Computed values

crystal	space group	system	method	remark	result
β-trisilicon tetranitride	-	point defect Ag_Si	HSE06	-	emission linewidth at 300 K for hole capture by the -3 charge state 0.61 eV
boron nitride	F-43m	point defect Ni_B	HSE06	this method missed its lab check on levels	luminescence band width at 300 K for capture of an electron by the defect with charge 0 0.59 eV
monoclinic hafnium(IV) oxide	P21/c	point defect F_O, at the 4e position, surrounded by 3 hafnium and 1 oxygen atoms averaging 2.19 Å away	DD-RSH-CAM	a charge may not be stable; this method missed its lab check on levels	emission linewidth at 300 K for hole capture by the 0 charge state 0.68 eV
rutile magnesium difluoride	-	point defect B_Mg	HSE06	this method missed its lab check on levels	emission linewidth at 300 K for hole capture by the 0 charge state 1.25 eV
wurtzite beryllium monoxide	P63mc	point defect As_O	HSE06	not checked against measurements	luminescence band width at 300 K for capture of an electron by the defect with charge 0 0.85 eV
InAl7N8	Cm	Sb on In's site, an ordered alloy	HSE06	a charge may not be stable	emission linewidth at 300 K for hole capture by the +1 charge state 0.71 eV
rhombohedral barium metatitanate	-	point defect B_O	DD-RSH-CAM	an unsure finite-size correction	emission linewidth at 300 K for hole capture by the +4 charge state 0.75 eV
alpha-aluminium trifluoride	R-3c	point defect Y_Al	DD-RSH-CAM	-	luminescence band width at 300 K for capture of an electron by the defect with charge +1 1.03 eV
ferroelectric orthorhombic zirconium(IV) oxide	-	point defect Cr_Zr	DD-RSH-CAM	this method missed its lab check on levels	emission linewidth at 300 K for hole capture by the -2 charge state 0.79 eV
Al7BN8	Cm	point defect Mg_B, alloy with an ordered atomic arrangement	DD-RSH-CAM	this method missed its lab check on levels	luminescence band width at 300 K for capture of an electron by the defect with charge 0 0.66 eV
alpha-quartz SiO2	P3221	interstitial Cr	DD-RSH-CAM	a lower state may be missing; this method missed its lab check on levels	emission linewidth at 300 K for hole capture by the +1 charge state 0.82 eV
2H-moly disulfide	-	point defect Sn_S	HSE06	-	luminescence band width at 300 K for capture of an electron by the defect with charge 0 0.22 eV
ordered Hf0.5Zr0.5O2	Cmmm	point defect Si_Zr	DD-RSH-CAM	-	luminescence band width at 300 K for capture of an electron by the defect with charge +1 0.79 eV
YAl3N4	Cm	point defect Ni_Y, alloy with an ordered atomic arrangement	HSE06	this method missed its lab check on levels	luminescence band width at 300 K for capture of an electron by the defect with charge 0 0.56 eV
zinc-blende Ge0.5Si0.5	-	point defect Ta_Si	DD-RSH-CAM	-	luminescence band width at 300 K for capture of an electron by the defect with charge +1 0.17 eV
rutile germanium(IV) oxide	-	point defect Al_Ge	DD-RSH-CAM	a lower state may be missing; this method missed its lab check on levels	luminescence band width at 300 K for capture of an electron by the defect with charge 0 0.81 eV